Simulation summary

Within DFT (PBEsol), MgBe₂Te₃ (space group Cc, no. 9) (remark: without LO-TO splitting) is found to have a top optical phonon of 468 cm-1. SnPbGe2 (space group Pmc21) was studied in DFT (r2SCAN) (remark: without LO-TO splitting), where its top optical phonon equals 226 cm-1. LiTl₂AlF₆ (space group Fm3̄m, no. 225) was studied in WC (remark: without LO-TO splitting), where its top optical phonon equals 533 cm-1. Mg₃SeTe₂ (space group I4̄m2, no. 119) was studied in DFT (LDA) (remark: without LO-TO splitting), where its top optical phonon equals 310 cm-1. Within DFT (r2SCAN), PbTiO3 (space group P21/m) (-1.5% biaxial strain in the (100) plane) (remark: without LO-TO splitting) is found to have a top optical phonon of 810 cm-1. In experiments on unstrained PbTiO3 (tetragonal, P4mm), the highest zone-centre phonon is 794 cm⁻¹ (single crystal, A1(LO3) mode, Raman). KB₃S₅ (space group P1, no. 1) (-2.4% strain applied along the [010] axis) was studied in DFT (PBEsol) (remark: without LO-TO splitting), where its top optical phonon equals 969 cm-1. Within DFT (PBEsol), InMoO₄F (space group C2/m, no. 12) (-1.5% strain applied along the [001] axis) (remark: without LO-TO splitting) is found to have a top optical phonon of 977 cm-1. Within r2SCAN+D3(BJ), HfZrTiS₆ (space group Cm, no. 8) (+2.4% strain applied along the [010] axis) (remark: without LO-TO splitting) is found to have a top optical phonon of 352 cm-1. Within optB88-vdW, PbZn3S4 (space group P-43m) (remark: without LO-TO splitting) is found to have a top optical phonon of 288 cm-1. Within hybrid DFT (HSE06), Hf₅Pt₃ (space group P4̄m2, no. 115) (remark: without LO-TO splitting) is found to have a top optical phonon of 237 cm-1. Ti₆AlSb₂ (space group P6̄2m, no. 189) was studied in DFT (PBEsol) (remark: without LO-TO splitting), where its top optical phonon equals 461 cm-1. half-Heusler HfIrAs was studied in PET-OMat-S (machine-learned potential) (remark: without LO-TO splitting), where its top optical phonon equals 173 cm-1.